According to HSE06, pyroxene CaZnGe2O6 has a minimum vertical separation between the two lowest conduction bands near the CBM (HSE06, up to 5 eV) of 2.38 eV.
At the r²SCAN level, the (105) surface of CuZnGaS3 in I-42d shows a surface formation energy of 0.60 J m-2.